With r²SCAN, we obtain for AcMnN2 (Pmmn, No. 59) a formation energy of -1.0 eV/atom.